Calculated properties

Formula  Space group  System  Functional  Remark  Result
InAlSb₂  R3m  -  r2SCAN meta-GGA  -  formation energy from the elements -0.24 eV atom⁻¹
RhPd5  Cmmm  (010) surface, 5.8 Å film  optB88-vdW  -  density of states within about 0.2 eV of the Fermi energy 2.220 states/eV per atom
Ga₂Al₂N₃As  P1  Ge(As) (next to 1 Al and 3 Ga), 1 of 4 replaced  HSE06 hybrid DFT  -  density of states within about 0.4 eV of the Fermi energy 0.037 states/eV per atom
WReSe₄  Pmmn  two-dimensional structure, 2 monolayers  r2SCAN+D3(BJ)  -  mean nearest-neighbour (NN) spacing 2.504 Å; distance between the outermost atomic planes 10.06 Å; average spacing between neighboring layers 6.548 Å
PtPd₃Ga₄  R3  In(Pd), 1 of 12 replaced  HSE06 hybrid DFT  doubtful  substitution energy 1.94 eV
La₂Ni₂In  P4/mbm  -  r2SCAN+rVV10  -  density of states within about 0.2 eV of the Fermi energy 0.663 states/eV per atom
Zr5Te6  P-3m1  Sc substituting for Zr (site 4 of 4), 1 in 15  SG4  doubtful: it includes the strain energy of another functional's geometry  substitution energy -0.49 eV
CsRbO₂Cl(0 1 0) surface  Cm  7.3-Å-thick slab  DFT (PBEsol)  doubtful: the cells may differ in a second way, such as a distortion that only some of them made, so their differences needn't come from the stated change  vacuum work function 3.78 eV
YPt₄Ge(0 0 1) surface  Pmma  13.7-Å-thick slab  DFT (PBEsol)  -  density of states within about 0.2 eV of the Fermi energy 0.403 states/eV per atom
NaNiO2  Pmmn  (010) surface, 6.8 Å film  HSE06 hybrid DFT  doubtful: the run may have ended in a false, metastable or unconverged electronic or spin state  electron affinity 4.61 eV
CaAg2S2  P-3m1  (11-20) surface, 10.3 Å film  DFT (PBEsol)  -  E_surf 0.68 J/m^2
Cs2NaScH6  Fm-3m  neutral H vacancy, 40-atom cell, from the pure elements  r2SCAN meta-GGA  -  E_f 1.29 eV
SrZn₂Al₅  Immm  Cd(Al) (7-fold site), 1 of 20 replaced  DFT (PBEsol)  -  density of states within about 0.4 eV of the Fermi energy 0.297 states/eV per atom
Bi₃AsS₃(0 1 0) surface  P2₁/m  10.3-Å-thick slab  DFT (PBEsol)  -  E_surf 0.52 J/m^2
MnFe2Si  Fm-3m  Pb substituting for Mn, 1 in 8  DFT (PBEsol)  -  density of states within about 0.4 eV of the Fermi energy 0.756 states/eV per atom; electron spin polarization in an energy window around E_F 76.13 %; net μ_spin per cell 21 μB; largest atomic spin magnetic moment 2.552 μB
Pd₅Se₄  P2₁/c  -  PET-OMAD-S (machine-learned potential)  -  Voigt–Reuss–Hill shear modulus 22.40 GPa; Young's modulus (Voigt–Reuss–Hill average) 63.21 GPa; Poisson's ratio from the Hill-averaged bulk and shear moduli 0.411; longitudinal sound velocity v_l (polycrystalline) 4.152 km s⁻¹; polycrystalline transverse sound velocity 1.615 km s⁻¹; θ_D from elastic constants 207.2 K
CuAl₇  P4/mmm  Li(Cu), 1 of 4 replaced  HSE06 hybrid DFT  doubtful: it includes the strain energy of another functional's geometry  substitution energy -0.14 eV
SnGe₃(0 0 1) surface  Cmcm  H-passivated thin film, t = 6.3 Å  HISS  -  theoretical direct band gap 2.217 eV
TaNiB  Cmcm  -  DFT (PBEsol)  -  density of states within about 0.2 eV of the Fermi energy 0.340 states/eV per atom
YScN₂  C2/m  -  HSE03  -  theoretical direct band gap 1.463 eV
RhNbSe₂Te₂  Pm  -  DFT-LDA  -  density of states within about 0.4 eV of the Fermi energy 0.312 states/eV per atom
TeI₄  P-1  -  rVV10  -  theoretical largest eigenvalue gap in the neighborhood of the Fermi level 0.995 eV; theoretical HOMO-LUMO gap 0.995 eV
SrPdAl3  I4mm  (100) surface, 8.7 Å film  r2SCAN+rVV10  doubtful  density of states within about 0.2 eV of the Fermi energy 0.453 states/eV per atom
CsVI3  P63/mmc  (10-10) surface, 6.9 Å film  r2SCAN+D3(BJ)-ATM  not the ground state  ionization potential 3.82 eV